Computed values

At the RPBE//r2SCAN+rVV10 level, the reaction Zr* + 4 F* + 4 Si(CH3)3(OCH3)(g) → Zr vacancy + Zr(OCH3)4(g) + 4 SiF(CH3)3(g) at a top Zr atom (originally bonded to already come out onto the surface, 6.4 Å from its site, and has 6 F) on F-terminated m-ZrO2(-111) (18.0 F nm⁻²) (after surface restructuring, in a cell of 1.33 nm²) (remark: r2SCAN+rVV10 missed its lab check on which materials etch; the surface has many rebuilt forms, and lower ones may exist; the surface is metastable, as it has a lower form) shows a net reaction energy per atom removed of 0.57 eV.

According to r2SCAN+rVV10, the reaction Hf* + 4 F* + 3 HI(g) → Hf vacancy + HfFI3(g) + 3 HF(g) at a top Hf atom (originally bonded to 6 F) on (100) HfF4 surface (1.52 nm² slab cell) (remark: this method missed its lab check on which materials etch) has a net reaction energy per atom removed of 4.62 eV.